Calculated properties

At the r2SCAN meta-GGA level, LaAu2Zn3 [P6/mmm] shows a minimum Au–Zn interatomic distance of 2.72 Å and a minimum La–Au interatomic distance of 3.16 Å. At the r2SCAN meta-GGA level, TiNb6V [Cmmm] shows a saturation magnetization of 0.034 T and a spin polarization P at the Fermi energy of -11 %. According to r2SCAN meta-GGA, Zr2ZnAl3 [P63/mmc] has an electric field gradient V$_{zz}$ at Zr of -3.08 ×10²¹ V/m², a Zr-site field-gradient asymmetry parameter of 0.00, a magnitude of e²qQ/h at the Zr site of 13.1 MHz, a highest ν$_{NQR}$(Zr) of 3.93 MHz, an electric field gradient V$_{zz}$ at Zn of 3.57 ×10²¹ V/m² and a Zn-site field-gradient asymmetry parameter of 0.00. At the r2SCAN meta-GGA level, calcium gallium tin nitride (Ca$_{4}$GaSnN$_{2}$) [Amm2, no. 38] shows a D(E$_{F}$) of 0.20 per eV per atom. At the r²SCAN+rVV10 level, cesium silver iodide (Cs$_{2}$AgI$_{5}$) [Fmmm, no. 69] shows a minimum Ag–I interatomic distance of 2.65 Å, a minimum I–I interatomic distance of 2.98 Å and a minimum Cs–I interatomic distance of 3.86 Å. At the r2SCAN meta-GGA level, Y2Pt4CuGe3 [P-4m2] shows an ε″ (interband, 0.5 eV) of 51, an ε″ (interband, 0.75 eV) of 44, an ε″ (interband, 1 eV) of 28, an ε″ (interband, 1.25 eV) of 22, an ε″ (interband, 1.5 eV) of 19 and an ε″ (interband, 2 eV) of 13. According to r2SCAN meta-GGA, Zr4MoCu3 [P4/mmm] has a magnetic moment per atom of 0.00 Bohr magnetons per atom. According to r²SCAN+U, Ba2YPuO6 [I4/m] has a magnetic moment per atom of 0.00 Bohr magnetons per atom.